[HSE06] MgZnBeTe3 in Cc: calculated band gap = 2.9 eV